Compound & System & Theory & Remark & Result \\
\hline
O₂ adsorbate on a Sc/Si-terminated ScSi(010) slab (bulk axes c < a < b) & - & rev-vdW-DF2 & the program warned about an electronic state & ΔE_ZPE upon adsorption 0.04 eV; net Bader charge of the adsorbate -1.25 e; ΔΦ (after minus before adsorption) at one adsorbate per 1.16 nm² 0.76 eV; highest unscaled harmonic adsorbate frequency ω_max 899 cm⁻¹ \\
CH₃ on the Si-terminated (111) surface of CoSi₂ & - & rev-vdW-DF2 & - & ΔE_ZPE upon adsorption 0.17 eV; net Bader charge of the adsorbate -0.59 e; ΔΦ (after minus before adsorption) at one adsorbate per 1.12 nm² -0.21 eV; highest unscaled harmonic adsorbate frequency ω_max 3021 cm⁻¹ \\
AlI* on Al-terminated θ-CuAl₂(001) & - & rev-vdW-DF2 & - & ΔE_ZPE upon adsorption 0.03 eV; net Bader charge of the adsorbate -0.30 e; ΔΦ (after minus before adsorption) at one adsorbate per 1.46 nm² 0.24 eV; highest unscaled harmonic adsorbate frequency ω_max 249 cm⁻¹ \\
CH₃CCH adsorbed on the Ru(0001) surface & - & rev-vdW-DF2 & - & ΔE_ZPE upon adsorption 0.02 eV; net Bader charge of the adsorbate -0.61 e; ΔΦ (after minus before adsorption) at one adsorbate per 1.02 nm² -0.59 eV; highest unscaled harmonic adsorbate frequency ω_max 3008 cm⁻¹ \\
SiF(CH₃)₃ adsorbed on the Mo(110) surface & - & rev-vdW-DF2 & - & ΔE_ZPE upon adsorption 0.01 eV; net Bader charge of the adsorbate -0.07 e; ΔΦ (after minus before adsorption) at one adsorbate per 1.12 nm² -0.96 eV; highest unscaled harmonic adsorbate frequency ω_max 3024 cm⁻¹ \\
SiF₄ on Si-terminated hexagonal MoSi₂(101̄1) & - & rev-vdW-DF2 & - & ΔE_ZPE upon adsorption 0.02 eV; net Bader charge of the adsorbate -0.05 e; ΔΦ (after minus before adsorption) at one adsorbate per 1.07 nm² -0.02 eV; highest unscaled harmonic adsorbate frequency ω_max 984 cm⁻¹ \\
atomic I adsorbed on Ru/Si-terminated CsCl-type RuSi(110) & - & rev-vdW-DF2 & - & ΔE_ZPE upon adsorption 0.01 eV; net Bader charge of the adsorbate -0.23 e; ΔΦ (after minus before adsorption) at one adsorbate per 0.97 nm² -0.03 eV; highest unscaled harmonic adsorbate frequency ω_max 115 cm⁻¹ \\
HN(CH₃)₂ on (131)-oriented C54 TiSi₂ with a mixed Si/Ti terminating layer (crystal axes chosen so that a < b < c) & - & rev-vdW-DF2 & - & ΔE_ZPE upon adsorption 0.07 eV; net Bader charge of the adsorbate 0.01 e; ΔΦ (after minus before adsorption) at one adsorbate per 1.11 nm² -0.77 eV; highest unscaled harmonic adsorbate frequency ω_max 3302 cm⁻¹ \\
WOCl₃ surface species on an WSi₂(112) slab (tetragonal, Si-terminated) & - & rev-vdW-DF2 & the surface itself rearranges; some starts fell apart, so it may be short-lived & ΔE_ZPE upon adsorption 0.04 eV; net Bader charge of the adsorbate -2.24 e; ΔΦ (after minus before adsorption) at one adsorbate per 1.24 nm² 0.57 eV; highest unscaled harmonic adsorbate frequency ω_max 573 cm⁻¹ \\
N₂* on Hf/N-terminated HfN(100) & - & rev-vdW-DF2 & the program warned about an electronic state & ΔE_ZPE upon adsorption 0.04 eV; net Bader charge of the adsorbate -0.35 e; ΔΦ (after minus before adsorption) at one adsorbate per 1.03 nm² 0.31 eV; highest unscaled harmonic adsorbate frequency ω_max 2037 cm⁻¹ \\
Al[CH₃CH(CH₂)CH₃]3 adsorbed on Al₃Ta(110) terminated by a layer of Al atoms & - & rev-vdW-DF2 & some starts fell apart, so it may be short-lived & ΔE_ZPE upon adsorption 0.01 eV; net Bader charge of the adsorbate -0.55 e; ΔΦ (after minus before adsorption) at one adsorbate per 1.86 nm² -0.18 eV; highest unscaled harmonic adsorbate frequency ω_max 3014 cm⁻¹ \\
CH3NCH2 adsorbed on Cu(111) & - & rev-vdW-DF2 & - & ΔE_ZPE upon adsorption 0.05 eV; net Bader charge of the adsorbate 0.05 e; ΔΦ (after minus before adsorption) at one adsorbate per 0.9 nm² -1.23 eV; highest unscaled harmonic adsorbate frequency ω_max 3056 cm⁻¹ \\
NiCp2 adsorbed on Ni/Si-terminated NiSi(111) & - & rev-vdW-DF2 & - & ΔE_ZPE upon adsorption 0.05 eV; net Bader charge of the adsorbate -0.96 e; ΔΦ (after minus before adsorption) at one adsorbate per 1.54 nm² -0.48 eV; highest unscaled harmonic adsorbate frequency ω_max 3158 cm⁻¹ \\
Al(acac)(CH3)2 adsorbed on Al/Ir-terminated IrAl(110) & acac: acetylacetonate & rev-vdW-DF2 & a bond is so stretched that an adsorbate may be little more than its pieces & ΔE_ZPE upon adsorption 0.05 eV; net Bader charge of the adsorbate -0.87 e; ΔΦ (after minus before adsorption) at one adsorbate per 1.79 nm² -0.56 eV; highest unscaled harmonic adsorbate frequency ω_max 3030 cm⁻¹ \\
MoI₃ on the Si-terminated (110) surface of Mo₃Si & - & rev-vdW-DF2 & - & ΔE_ZPE upon adsorption 0.02 eV; net Bader charge of the adsorbate -0.56 e; ΔΦ (after minus before adsorption) at one adsorbate per 1.35 nm² 0.22 eV; highest unscaled harmonic adsorbate frequency ω_max 227 cm⁻¹ \\
RuCl₃ on the Al-terminated (100) surface of RuAl & - & rev-vdW-DF2 & a bond is so stretched that an adsorbate may be little more than its pieces; some starts fell apart, so it may be short-lived & ΔE_ZPE upon adsorption 0.02 eV; net Bader charge of the adsorbate -2.99 e; ΔΦ (after minus before adsorption) at one adsorbate per 1.07 nm² 1.27 eV; highest unscaled harmonic adsorbate frequency ω_max 299 cm⁻¹ \\
CH₃C(CH₃)NH* on Co/Si-terminated CoSi(100) & - & rev-vdW-DF2 & - & ΔE_ZPE upon adsorption 0.06 eV; net Bader charge of the adsorbate -0.59 e; ΔΦ (after minus before adsorption) at one adsorbate per 1.17 nm² -0.59 eV; highest unscaled harmonic adsorbate frequency ω_max 3292 cm⁻¹ \\
Al[CH₃CH(CH₂)CH₃]3 adsorbate on NiAl(110) with mixed Al/Ni termination & - & rev-vdW-DF2 & some starts fell apart, so it may be short-lived & ΔE_ZPE upon adsorption -0.02 eV; net Bader charge of the adsorbate -0.26 e; ΔΦ (after minus before adsorption) at one adsorbate per 1.64 nm² -0.33 eV; highest unscaled harmonic adsorbate frequency ω_max 3004 cm⁻¹ \\
CH₃CCH adsorbate on Al-terminated γ-TiAl (110) & - & rev-vdW-DF2 & - & ΔE_ZPE upon adsorption 0.03 eV; net Bader charge of the adsorbate -2.25 e; ΔΦ (after minus before adsorption) at one adsorbate per 1.37 nm² -0.28 eV; highest unscaled harmonic adsorbate frequency ω_max 2967 cm⁻¹ \\
CH₃CH₂CH₂CH₃ adsorbed on the Co(0001) surface & - & rev-vdW-DF2 & - & ΔE_ZPE upon adsorption -0.02 eV; net Bader charge of the adsorbate -0.05 e; ΔΦ (after minus before adsorption) at one adsorbate per 0.85 nm² -0.50 eV; highest unscaled harmonic adsorbate frequency ω_max 3000 cm⁻¹ \\
CH₃OH adsorbed on Si-terminated MnP-type RhSi(011) (axes b < a < c) & - & rev-vdW-DF2 & - & ΔE_ZPE upon adsorption 0.05 eV; net Bader charge of the adsorbate -0.07 e; ΔΦ (after minus before adsorption) at one adsorbate per 1.58 nm² -0.58 eV; highest unscaled harmonic adsorbate frequency ω_max 3324 cm⁻¹ \\
RhH(PF₃)₄ adsorbed on the Rh(111) surface & - & rev-vdW-DF2 & an adsorbed state has a lower form, perhaps behind a barrier & ΔE_ZPE upon adsorption -0.01 eV; net Bader charge of the adsorbate -0.61 e; ΔΦ (after minus before adsorption) at one adsorbate per 1.57 nm² 0.34 eV; highest unscaled harmonic adsorbate frequency ω_max 1230 cm⁻¹ \\
Zn(C2H5)2 adsorbed on Ir(111) & - & rev-vdW-DF2 & some starts fell apart, so it may be short-lived & ΔE_ZPE upon adsorption -0.03 eV; net Bader charge of the adsorbate 0.27 e; ΔΦ (after minus before adsorption) at one adsorbate per 1.03 nm² -1.30 eV; highest unscaled harmonic adsorbate frequency ω_max 2981 cm⁻¹ \\
C₂H₄* on N/Ti-terminated TiN(100) & - & rev-vdW-DF2 & - & ΔE_ZPE upon adsorption 0.04 eV; net Bader charge of the adsorbate -0.07 e; ΔΦ (after minus before adsorption) at one adsorbate per 1.07 nm² -0.12 eV; highest unscaled harmonic adsorbate frequency ω_max 3140 cm⁻¹ \\